DFT results

- triclinic Pt3Ge2Si2 (P-1), point defect Sb(Ge), substitution level 1/10: PET-MAD-S 1.6 (machine-learned potential) substitution energy E_sub 0.43 eV
- 1T-silicon ditelluride, point defect Ti(Si), substitution level 1/9: r2SCAN+rVV10 mean density of states in a window of roughly ±0.4 eV centred on EF 0.421 states/eV per atom
- tetragonal TaPt8(001) surface (I4/mmm), 7.8 Å slab: r²SCAN calculated E_gap 0.00 eV
- monoclinic Zr2WTiTe8 (C2/m): rVV10 mean interlayer distance 6.744 Å
- RbMgBi (P4/nmm), (100) surface, 12.4 Å film: SevenNet-0 (machine-learned potential) surface energy σ 0.30 J/m2
- orthorhombic Co4SiGe (Pmn2_1): SevenNet-l3i5 (machine-learned potential) average volume per atom 11.2 Å³ per atom
- monoclinic Sc2In2Al2GaN7 (Cm): PET-MAD-S 1.6+D3(BJ) (machine-learned potential) maximum zone-centre vibrational frequency of the computational cell 709.2 cm⁻¹
- orthorhombic In2Te(100) surface (Cmcm), 8.7 Å slab: r²SCAN work function Φ 4.21 eV
- CePd2Si2, (100)-cut slab, thickness of about 8 Å, with substitution of the outermost Ce by Sr: GGA-PBEsol work function Φ 3.74 eV
- Y3GeTe2 (C2/m), Sc substituting for Y (site 2 of 2), 1 in 18: HSE mean density of states in a window of roughly ±0.4 eV centred on EF 0.290 states/eV per atom
- monoclinic Li2CoSnS4 (Pc), point defect Fe(Co), substitution level 1/4: GGA-PBEsol total magnetic moment per cell 13 μ_B, highest spin moment of any atom 3.184 μ_B
- tetragonal Be4CdTe5 (I-4m2): N12 calculated E_gap 1.82 eV
- ZrTaIr2Si2 (P21/m): HISS mean density of states in a window of roughly ±0.4 eV centred on EF 0.348 states/eV per atom
- La2Fe2GeSi (P4mm), Al substituting for Si, 1 in 4: r²SCAN substitution energy E_sub 1.30 eV
- trigonal Li2BaCaP2 (P-3m1), point defect Sr(Ba), substitution level 1/4: r²SCAN calculated widest DOS gap near the Fermi level EF 1.114 eV, calculated HOMO-LUMO gap 1.114 eV
- monoclinic Co3C2Se2O10 (C2/m), point defect Ni(Co) (site 1 of 2), substitution level 1/6: r²SCAN length of lattice vector a 9.165 Å, unit-cell parameter b 6.466 Å, lattice constant c 7.737 Å, average distance from the dopant site to its 6 nearest neighbors 2.083 Å, atomic volume change ΔΩ/Ω0 -0.539 %
- tetragonal SnGe7 (P-4m2): GGA-PBEsol calculated HOMO-LUMO gap 0.000 eV
- Li3NbO4 (Pmn21), neutral O interstitial, 32-atom cell: HSE calculated widest DOS gap near the Fermi level EF 6.002 eV, calculated HOMO-LUMO gap 6.002 eV
- triclinic KAuBr6 (P-1): r²SCAN length of lattice vector a 5.196 Å, unit-cell parameter b 7.294 Å, lattice constant c 7.740 Å
- Mo6PtNi (P4/mmm), neutral Ni vacancy, 32-atom cell: r²SCAN average outward relaxation of the first-neighbor shell around the defect -0.009 Å, maximum atomic displacement in the host lattice 0.015 Å
- rhombohedral Be2CdZn2Se5 (R3m), neutral point defect Se(i), 40-atom simulation cell, with respect to the elemental phases: r2SCAN+D4+SOC (remark: doubtful: it includes the strain energy of another functional's geometry) formation energy E_f 1.81 eV
- hexagonal ZrNi3Ge2(10-10) surface (P6_3/mmc), 3.4 Å slab: HSE mean density of states in a window of roughly ±0.2 eV centred on EF 0.510 states/eV per atom
- trigonal Ga3AlP4 (P3m1), neutral point defect Va(Ga) (site 6 of 6), 48-atom simulation cell, with respect to the elemental phases: r2SCAN+D3(BJ) formation energy E_f 4.96 eV
- YRh2NiSi2 (Imma), neutral Y vacancy, 36-atom cell: r²SCAN mean density of states in a window of roughly ±0.4 eV centred on EF 0.340 states/eV per atom